{"compound": "BaRa2Sc3Si3H3", "space_group": "R3", "method": "GGA-PBEsol", "remark": "doubtful: it relaxed to a cell whose proportions differ from the given one's by over 8%; without LO-TO splitting", "highest zone-center phonon [cm⁻¹]": 888}